First-principles data

MgSiO₃ (magnesium metasilicate) (C2/m), (0 0 1) surface, 22.2-Å-thick slab | r2SCAN meta-GGA | VBM depth below vacuum 6.27 eV
ZnGa2S4 (I-42m), (101) surface, 9.3 Å film | HSE06@PBE | VBM depth below vacuum 7.08 eV
α-cesium chloride(1 1 0) (Pm3̄m), 11.5-Å-thick slab | revPBE | VBM depth below vacuum 5.31 eV; vs experiment: CsCl (Pm-3m): ionisation energy 7.71 eV (photoelectric threshold)
CdI2-type hafnium disulfide, atomically thin sheet, 3-layer | LAK | VBM depth below vacuum 6.84 eV